Simulation summary

r2SCAN+rVV10 with HSE06 band edges gives a Ba-for-Rb substitution in rock-salt rubidium hydride in Fm-3m, cubic (in equilibrium with the competing phases the host would decompose into) (remark: further charges may be stable) a formation energy with Fermi level in mid gap of -0.20 eV.
DFT-r2SCAN gives the (010) surface of eta carbide (Fe2C) (Fe termination above C) a tensile surface stress averaged over directions of 2.0 N/m.
r2SCAN+rVV10 with HSE06 band edges predicts that a Mg-for-Ga substitution in Al4GaSb5 in Imm2, orthorhombic (in the growth environment that most promotes this defect) has a formation energy with Fermi level in mid gap of 0.17 eV.
DFT-r2SCAN predicts that Al as a dilute alloying solute in distrontium rhodate in I4_1/acd, tetragonal (remark: it replaces Rh; with a chemical potential of -1.2 eV for the replaced atom) has a heat of solution from its element of -6.78 eV.
r2SCAN+rVV10 gives Ba2S2SiTe2(001) in P2_1/m, monoclinic (Ba termination above Te) a calculated gap at face of 1.85 eV.
r2SCAN with HSE06 band edges predicts that O8SnSr6 in Fm-3m, cubic has a p type limit above valence band of 1.52 eV and a n type limit below conduction band of 0.02 eV.
DD-RSH-CAM predicts that a C-for-O substitution in indium monoxide in I4/mmm, tetragonal has a transition level above valence band (+4/+3) of 0.48 eV, a transition level below conduction band (+4/+3) of 1.86 eV, a transition level above valence band (+3/+2) of 0.53 eV, a transition level below conduction band (+3/+2) of 1.81 eV, a transition level above valence band (+2/-1) of 1.66 eV and a transition level below conduction band (+2/-1) of 0.68 eV.
r2SCAN+rVV10 gives Ni2Te(0001) in P-3m1, trigonal (Te termination above Ni) a surface energy of 0.24 J/m2.